{"compound": "MgAu3Ga", "space_group": "Pmmn", "method": "r2SCAN", "E_form [eV atom⁻¹]": -0.32}